First-principles data

Cd2SeTe (space group P-4m2, No. 115) | PET-OMAD-S (machine-learned potential) | mean atomic volume: 31.1 Å³ per atom